DFT results

Crystal  Symmetry  Functional  Result
PtThF6  I4_1/a  HSE  calculated least direct gap 4.22 eV
rock-salt RbI  Fm-3m  rev-vdW-DF2  magnetic moment 0.00 μB per atom